Q: What does HSE give for GaCrF$_6$ in R$\bar{3}$, no. 148?
A: The lattice parameter a is 5.090 Å, the c-axis lattice parameter is 13.17 Å, the crystal density is 3.973 g/cm³ and the mean nearest-neighbor separation is 1.898 Å.

Task: estimate the HSE result for Sc2W2BC2 in P1.
Answer: cell volume per atom 13.3 Å³ per atom

Q: What does r²SCAN give for Ni$_3$PtCo$_2$ in P3m1, no. 156 (-1.2% isotropic strain within the (0001) plane)?
A: The DOS within ~0.2 eV of E$_F$ is 1.058 states/eV per atom, the spin polarization near the Fermi level is -74.42 % and the largest atomic spin magnetic moment is 2.070 Bohr magnetons.

Task: estimate the rev-vdW-DF2 result for S (elemental sulfur) in P2$_1$/c, no. 14 (-3.6% uniaxial deformation along [001]).
Answer: theoretical smallest valence-to-conduction band gap at the same k-point 2.020 eV